[r2SCAN+rVV10] BeInF3 [Pbcm], (010) surface: ionization energy = 6.42 eV
[DFT-HSE06] RbCuSe [P63/mmc]: computed band gap = 1.25 eV
[DFT-r2SCAN] K3W2Co4As6(001) surface [C2/m], alt. termination: surface energy = 0.66 J/m²
[DFT-r2SCAN] Al2Nb2Re2O15 [R-3m]: magnetic moment = 0.00 μB per atom
[DFT-PBE] Ir2GaB2 [I4/mmm], (103) surface: work function = 4.99 eV
[DFT-r2SCAN] Sc2TeO6 [P321]: computed band gap = 3.72 eV
[DFT-r2SCAN] Rb4PbU3O12 [Im-3m]: formation energy = -2.81 eV per atom
[DFT-PBE] HO–Si–CH2–Si–F dimers at +1.5% strain: strain and crowding energy = -0.05 eV per dimer
[VASP (PBEsol)] MoTe2 doped to 10^15.8 cm⁻³ with antimony and grown at 800 °C with the anion chemical potential a fraction 0 of the way from the anion-poor to the anion-rich limit (remark: in holes, at the solubility limit): log10 of the doping limit per cm³ = 19.00
[r2SCAN+rVV10] Cs2YbI2Br2(116) surface [I4/mmm] (remark: may be polar): surface energy = 0.31 J/m²
[DFT-r2SCAN] SrIrBe2 [R-3m]: formation energy = -0.36 eV per atom
[VASP (HSE06 single points, Freysoldt)] Ge–VO–Y complex (threefold O site) in ZrO2 at Δμ(O) = −3.9 eV: relaxation energy of the first electron = 1.64 eV, optical depth of the first electron = 3.52 eV, correlation energy U = -0.551 eV, binding energy = 1.27 eV
[DFT-HSE06] F on strained Si(111) (ε = +1%): ionisation potential = 7.02 eV
[r2SCAN+rVV10] gallium(II) chloride [Pnna]: density = 2.96 g/cm³, energy above competing phases = 30 meV/atom, cohesive energy = 3.11 eV/atom; vs measured: density 2.74 g/cm³ (orthorhombic, 298 K)
[our DFT code (LDA)] Hf/AlN/GaN heterostructure with a 12-monolayer barrier and In in plane 2 of the channel under −2.4% strain (remark: planes in order from the GaN): least buckling of a nitride plane = 0.58 Å, depth of the electron gas = 3.42 Å, subband splitting = 1.14 eV
[the study of a defect (r2SCAN+rVV10, against HSE06's band edges)] KLaCdTe3 [R3m], hydrogen at an interstitial site: defect's formation energy in mid-gap, under the growth that favours it = 1.44 eV, formation energy of interstitial H⁺ at the valence-band top = 0.77 eV